DFT results

TM run on inverse Heusler CoFe2Ge finished: electronic DOS in a window of about ±0.4 eV centered on the Fermi energy = 0.521 states/eV per atom, spin polarization near EF = 18.15 %, maximum site-projected spin moment = 2.646 μ_B
r²SCAN run on IrAu2Zn5 (C2/m), neutral B interstitial, 32-atom cell finished: maximum host-atom displacement = 0.366 Å
r2SCAN+rVV10 run on stannite CdCu2SiTe4 (I-42m, no. 121), Sb replacing Cd (SbCd), site fraction 1/4 (remark: doubtful) finished: total spin magnetic moment of the cell = 0.166 μ_B, maximum site-projected spin moment = 0.058 μ_B
DD-RSH-CAM run on Zn7S6Se (R3m), neutral S vacancy (site 6 of 6), 42-atom cell finished: theoretical maximum gap around the Fermi energy = 3.010 eV, theoretical HOMO-LUMO gap = 3.010 eV
r2SCAN0 run on HgZn5S6 (P3m1), Bi substituting for S (site 5 of 6), 1 in 24 (remark: doubtful) finished: total spin magnetic moment of the cell = 0.000 μ_B, maximum site-projected spin moment = 0.000 μ_B
PBEsol+D3(BJ) run on ordered GaSb0.25As0.75 (Amm2, no. 38) (remark: doubtful: it includes the strain energy of another functional's geometry) finished: mixing energy relative to GaAs and GaSb in the P42/mnm structure = 21.45 meV/atom
r2SCAN+SOC run on Ge7Si2C3 (Cm, no. 8) finished: electronic DOS in a window of about ±0.4 eV centered on the Fermi energy = 0.045 states/eV per atom
LDA run on CoFePI (Pmm2, no. 25), 2D sheet, thickness of 3 layers finished: electronic DOS in a window of about ±0.2 eV centered on the Fermi energy = 0.597 states/eV per atom
r²SCAN run on ordered Ba0.25Ca0.75Al2 (Cm, no. 8), neutral Ca interstitial (Ca_i), 36-atom supercell, elemental reference states finished: formation energy E_f = 3.81 eV
MS-PBEl run on Al5N3As2 (C2, no. 5) finished: hole eff. mass (directional harmonic avg.) = 1.271 m_0
HSE run on NbRh2Zn (I4/mmm), (100) surface, 6.1 Å film (remark: doubtful: it includes the strain energy of another functional's geometry) finished: surface energy γ = 2.51 J/m²
r²SCAN run on La3Ba (P4/mmm, no. 123) finished: ΔHf = 0.08 eV atom⁻¹
GGA-PBEsol run on (100) Cu2GeSe2Te surface (Imm2, no. 44), 6.1 Å thin film finished: work function Φ = 5.18 eV
TM run on PtZr6Ge2 (P31m, no. 157) finished: electronic DOS in a window of about ±0.4 eV centered on the Fermi energy = 0.989 states/eV per atom
HSE12s+SOC run on V2MoPd (P4/mmm), (110) surface, 4.3 Å film finished: theoretical band-gap energy = 0.00 eV
GGA-PBEsol run on InMg2N (R-3m, no. 166) (remark: doubtful) finished: electronic DOS in a window of about ±0.4 eV centered on the Fermi energy = 0.240 states/eV per atom
TM run on Ni4NbTi3 (I4mm, no. 107) finished: electronic DOS in a window of about ±0.4 eV centered on the Fermi energy = 0.963 states/eV per atom
r²SCAN run on WC-type tantalum(III) nitride, P replacing N (PN), site fraction 1/18 finished: substitution energy E_sub = 3.13 eV
HSE run on ordered K0.5Na0.5HgBr3 (R-3, no. 148), neutral Hg vacancy defect (VHg), 40-atom supercell finished: theoretical maximum gap around the Fermi energy = 2.745 eV, total spin magnetic moment of the cell = 2 μ_B, maximum site-projected spin moment = 0.154 μ_B
BEEF-vdW run on Fe13In3 (Amm2) finished: net magnetization = 2.00 μB per atom
r2SCAN+rVV10 run on NiPSe3 (C2/m), sheet, 2 layers (remark: not the ground state) finished: ionization potential = 5.22 eV
rVV10 run on Sn2NiF6 (P-3), sheet, 2 layers (remark: doubtful) finished: hole eff. mass (directional harmonic avg.) = 4.762 m_0
HSE run on RbLiBr2 (Immm) finished: theoretical maximum gap around the Fermi energy = 5.409 eV, theoretical HOMO-LUMO gap = 5.409 eV
optB88-vdW run on Ca2BiAs (P4/mmm), Pb substituting for Bi, 1 in 8 finished: substitution energy E_sub = 0.39 eV
r²SCAN run on UCaBa2O6 (P2_1/c, no. 14) finished: ΔHf = -3.40 eV atom⁻¹ [expt.: UCaBa2O6 (perovskite type): formation enthalpy -3295.8 kJ/mol (298.15 K, solution calorimetry)]
SevenNet-l3i5 (machine-learned potential) run on SrTiSn3 (P63/mmc), (11-20) surface, 3.5 Å film finished: surface energy γ = 0.79 J/m²
HISS run on Ni3Ti-type Pt3Ti, Au replacing Pt (AuPt) (site 1 of 2), 2.78% Au substitution finished: electronic DOS in a window of about ±0.4 eV centered on the Fermi energy = 0.238 states/eV per atom
WC run on In2Pd (Fddd, no. 70) finished: electronic DOS in a window of about ±0.4 eV centered on the Fermi energy = 0.358 states/eV per atom
HISS run on (10-10) In2Hf4BN surface (P-3m1, no. 164), 14.4 Å thin film finished: work function Φ = 3.76 eV
GGA-PBEsol run on (110) Au2PtMg3 surface (P4/mmm, no. 123), 4.5 Å thin film finished: surface energy γ = 1.09 J/m²
r²SCAN run on HgCd2S2Te (I-4m2, no. 119) finished: electron band mass = 0.07 m_0
r²SCAN run on Ir5NbTa3 (Imm2, no. 44) finished: cell volume per atom = 15.8 Å^3/atom